trigonal In₃Pt₂ [#164]; PBEsol + SOC; unscreened plasma energy ħω_pl: 5.0 eV; v_F,rms: 0.97 ×10⁶ m/s; electronic density of states N(E_F) for both spin directions: 0.20 per eV per atom; electron-phonon coupling strength: 0.21; transport electron-phonon coupling constant: 0.22; phonon energy at which the cumulative transport electron-phonon coupling reaches half its total: 9.1 meV
HfTa3C4 [Pm-3m]; PBEsol + SOC; unscreened plasma energy ħω_pl: 7.2 eV; v_F,rms: 0.88 ×10⁶ m/s; logarithmic average phonon frequency ω_log: 24 meV; λ-weighted rms phonon frequency √⟨ω²⟩: 42 meV; product λ⟨ω²⟩ of electron-phonon coupling strength and mean-square phonon energy: 1200 meV²; phonon energy ħω where cumulative λ(ω) reaches λ/2: 18 meV
tetragonal MoW₆Nb [#123]; PBEsol + SOC; Drude plasma frequency in the a direction: 6.3 eV; ħω_p,c: 6.2 eV
maslovite (PtBiTe); PBEsol + SOC; unscreened plasma energy ħω_pl: 3.7 eV; v_F,rms: 0.50 ×10⁶ m/s; electronic density of states N(E_F) for both spin directions: 0.51 per eV per atom; electron-phonon coupling strength: 0.59; transport electron-phonon coupling constant: 0.56; phonon energy at which the cumulative transport electron-phonon coupling reaches half its total: 7.5 meV